Calculated properties

According to ωB97M-V/SMD//B3LYP-D4, the aqueous cleavage of the Si-O bond of Si((CH2)3NH2)(OH)2-OSiH3 (a cluster model of a low-k film or a silane's monolayer) by HF with H3O⁺ (microsolvated by 3 additional H2O, c(preassociated etchant) = 1 mol/L, associative path) (remark: this method missed its lab check) has a gas-phase electronic contribution to ΔG‡ at 25 °C of -12.7 kJ mol⁻¹, a continuum solvation component of the Gibbs free energy barrier at 25 °C of 54.1 kJ mol⁻¹, a ΔZPVE term in ΔG‡ (25 °C) of 0.5 kJ mol⁻¹, a ΔH‡_thermal (25 °C, excl. ZPE) of -2.1 kJ mol⁻¹ and an entropic component of the activation free energy (−TΔS, 25 °C) of 4.0 kJ mol⁻¹.

According to rev-vdW-DF2//r²SCAN+rVV10, the reaction S(g) → S(surface) on initially bare Ru(0001), after adsorbing 15.9 S per nm² (0.76 nm² cell) (remark: r2SCAN+rVV10 missed its lab check; a rebuilt layer, which a real surface needn't reach) has a mean differential reaction energy over the range from zero to this coverage of -4.42 eV.

According to r²SCAN+rVV10, pseudomorphic Mo on TiN(111) with 1 ML O in place of the next N layer (2-monolayer film) (remark: an idealized termination) has a work function, φ of 4.20 eV, a nearest-neighbour distance between first-layer atoms and substrate O atoms of 2.17 angstrom, a net atomic charge from Bader analysis, per first-layer atom of 0.33 e, an abs(μ_spin) per atom (Hirshfeld, top layer) of 0.00 μ_B and a d-band centre of the outermost atomic layer, referenced to the Fermi energy of -0.06 eV.

At the r²SCAN+rVV10 level, MoO2Cl2 adsorbed on a full inhibitor layer of aniline (bound by aniline → C6H6N* + ½ H2; 4.5 per nm²), less one molecule per cell, on bare TiN(100) (1.78 nm² cell) shows a shortest molybdenum–nitrogen distance, from the molecule to the surface of 2.10 angstrom, a shortest oxygen–titanium distance, from the molecule to the surface of 1.85 angstrom, a z(Mo, precursor) − z(top heavy atom, undisturbed layer) of -3.6 angstrom and a net Bader charge on the adsorbed molecule of -1.25 e.

According to ωB97M(2)//PBE0-D3(BJ), the gas-phase reaction AsMe2(OMe) → AsMe2 + OMe (remark: not checked against measurements) has a BDE at 298 K of 306.2 kJ mol⁻¹.

According to r2SCAN, an O atom (bonded to 3 In and 1 Zn; 3.14 Å from the defect) at interstitial H (charge -1; as a hydroxyl; nearest metals Zn at 2.4 Å, Ga at 2.5 Å, In at 2.5 Å, In at 3.0 Å and Ga at 3.2 Å) in non-crystalline In–Ga–Zn oxide with [In]:[Ga]:[Zn] = 2:2:1 (remark: such values missed their lab check; a learned potential made the glass; it may ionize in a larger cell; metals trap two of the electrons, and in HSE06 such forms are almost never as stable as charge +1) has a ¹⁷O C_Q of 1.22 MHz and a quadrupolar asymmetry parameter ηQ of 0.61.

At the transition-state theory with Eckart tunneling on ωB97M-V//ωB97X-D3(BJ) level, the gas-phase protolysis NbCl5 + HI → NbCl4I + HCl (remark: this method missed its lab check on rates) shows a log10 of the per-collision reaction probability at 100 °C in the high-pressure limit of -8.5, a log10 of the per-collision reaction probability at 200 °C in the high-pressure limit of -7.5, a log10 of the per-collision reaction probability at 300 °C in the high-pressure limit of -6.8 and a log10 of the per-collision reaction probability at 400 °C in the high-pressure limit of -6.3.

According to HSE06, interstitial H near the interface of SiO2 on 4H-SiC(1-100) (2.0 Å into the 4H-SiC from interface 1, bonded to 1 C + 1 Si at charge +1, bonded to 1 C at charge -1) (remark: one site in one model; this method missed its lab check; includes rebonding) has a ΔQ (+1/-1) of 6.1 amu^½ Å.

According to LDA, the perovskite polymorph of SrZrO3 (film with -2% biaxial strain in the (111) plane, P21/c symmetry, pseudocubic frame with a ≤ b ≤ c, single-domain state at constant strain and 0 K) (remark: not checked against measurements) has a minimum eigenvalue of the total (electronic + ionic) dielectric tensor of 27.7, a second-largest eigenvalue of the total (electronic + ionic) dielectric tensor of 28.1 and a static dielectric constant εs (largest principal component) of 32.6.

At the r²SCAN-D4/SMD//B3LYP-D4 level, the Si–N bond-breaking step in wet etching of silicon nitride by aqueous HF in the presence of H3O⁺ (Si(OH)-NH at one corner of a Si4(NH)6 cage cluster, H at the others) (with 3 extra waters treated explicitly, 1 mol L⁻¹ preassembled etchant, direct pathway involving no adduct) (remark: this method missed its lab check; the change with temperature is unreliable; ωB97M-V's Si-N barriers are far below those from measured etch rates) shows a common logarithm of the transition-state theory (TST) rate per bond per second with 1 molar pre-associated etchant at 80 °C of 10.6.

According to transition-state theory on rev-vdW-DF2//r²SCAN+rVV10, MoCl5 adsorbed on Co native oxide surface model: wurtzite CoO(0001), 5.7 OH/nm², all bridging (lateral cell area 1.40 nm², under 10 Pa of gas) (remark: not checked against measurements; includes a rearrangement of the surface; this method nearly closes the oxide's gap) has a lg θeq for molecular adsorption at 250 °C, with no reactions considered of 0.0.

According to optB88-vdW//rev-vdW-DF2, the reaction CH3C* + O* → CH2C* + OH* on Ni(111) (remark: the same calculation in rev-vdW-DF2 missed its lab check) has an activation barrier from reactants adsorbed at infinite separation of 1.36 eV.

At the r²SCAN+rVV10 level, a β-Si3N4(10-10) slab with 0.8 HCl adsorbed per nm² of its initially bare face (periodic surface cell, 1.32 nm² in area) (remark: a rebuilt layer, which a real surface needn't reach) shows a vacuum-referenced VBM of the slab's upper half of -5.25 eV and a CBM of the slab's upper half vs. vacuum of -3.14 eV.

According to r²SCAN-D4/SMD//B3LYP-D4, the aqueous cleavage of the B-N bond of B(OH)2-NHSiH3 (a cluster model of SiBN) by water (3 further explicit waters, in pure water, associative path) (remark: this method missed its lab check; in ωB97M-V/SMD it lies below a neighboring minimum, so is no barrier from that side) has a relative Gibbs energy of TS1 (B-O formation, 25 °C, separated reactants taken as zero) of 61.9 kJ mol⁻¹.

At the r²SCAN+rVV10 level, an unsupported (100) nanosheet comprising 6 cationic layers of orthorhombic Pca21-ZrO2 (polar axis: c, adsorbed HF: 2 per face, cell area: 26 Å²) (remark: not checked against measurements; sensitive to the arrangement of H; the k-mesh can miss a band edge) shows an average ionization potential of the two surfaces of 7.71 eV, a mean of the top- and bottom-surface EAs of 3.23 eV and a calculated band gap (counting any surface states) of 4.48 eV.

At the HSE06 ΔSCF on r²SCAN+rVV10 geometries level, a surface O atom (bonded to 2 Al, and to Ti of the adsorbate; 1.7 Å below the adsorbate-free surface's top heavy atom) beside intact adsorbed TiI4 on amorphous Al2O3 surface with OH at an areal density of 7.2 nm⁻² (adsorption density 0.90 nm⁻²) (remark: its lab check passed, but had no case like this; one small patch, and a learned potential made the glass; the surface is metastable, as it has a lower form; partly dissociated, with a bond stretched by over 18%; a bond of the surface opens) shows an O 1s binding energy (referenced to the vacuum level of the adsorbate-free surface, calibrated to one measured line) of 535.46 eV and a XPS chemical shift of O 1s from the substrate component of -0.53 eV.

According to r2SCAN, an O atom (bonded to 3 In and 1 Zn at 1.94 to 2.21 Å) in amorphous In-Zn-O with In:Zn = 1:1 (sample 4, generated by quenching, no defect introduced) (remark: such values missed their lab check; a learned potential made the glass) has a ¹⁷O C_Q of -2.38 MHz and a quadrupolar asymmetry parameter ηQ of 0.50.

At the r²SCAN+rVV10 level, fluorinated monoclinic HfO2 (001) surface with 7.6 F in bridging sites per nm², after 0.9 HF per nm² adsorbed (periodic surface cell, 1.05 nm² in area) (remark: the starting surface has a lower form) shows a mean QTAIM (Bader) atomic charge of added H bonded to 1 O of 0.63 e and a mean H-O bond distance for added H coordinated to 1 O of 0.965 angstrom.

At the rev-vdW-DF2 level, *CH3CCH → *CH3CC + *H on the Al/Ni-terminated NiAl(110) facet shows a C-H separation at the saddle point for the dissociating bond of 1.58 angstrom, an abs(ν_imag) at the TS, rigid slab of 825 cm^-1, a q_Bader(ads) at the TS of -1.02 e and a zero-point energy correction to the forward activation energy of -0.17 eV.

According to B2GP-PLYP-D3(BJ)//ωB97X-D3(BJ), gaseous GeMe3 (name: trimethylgermanium) (remark: not checked against measurements) has an IE_v of 7.25 eV, an adiabatic ionization energy of 6.25 eV, an E(neutral) − E(anion) with both at the neutral equilibrium geometry of 0.47 eV, an EA_ad of 1.16 eV and a vertical detachment energy (VDE) of the anion of 1.69 eV.

According to RPBE//rev-vdW-DF2, (CH3)3CN adsorbed on the Si-terminated TaSi2(10-12) surface (remark: the same calculation in rev-vdW-DF2 missed its lab check) has a formation energy (gas-phase references: CH4, NH3, H2) of 3.50 eV.

According to r²SCAN-D4//ωB97X-D3(BJ), the gas-phase dissociative ionization e⁻ + V(OiPr)3 → V(OiPr)2 + OiPr⁺ (rearranged) + 2 e⁻ (remark: not checked against measurements) has a thermochemical threshold Eth(0 K) of 9.24 eV.

At the rev-vdW-DF2 level, a bilayer of GaSe-type In2SSe (Se-In-In-S from the bottom) on InSe in AbbA BaaB stacking (stacking notation starts at the bottom, capitals mark anions, common in-plane lattice imposed on the layers) (remark: not checked against measurements) shows a potential step (top vacuum minus bottom vacuum) of -231.0 mV, an interlayer shear mode frequency in the rigid-layer approximation of 11.9 cm^-1 and an interlayer breathing mode of rigid layers of 24.6 cm^-1.

According to optB88-vdW//rev-vdW-DF2, the Rh(C2H4)2* fragmentation step giving Rh(C2H4)* + C2H4* on a RhAl(110) slab with an Al/Rh mixed termination (remark: the same calculation in rev-vdW-DF2 missed its lab check) has an activation energy (Ea) relative to the adsorbed reactant state of 1.02 eV.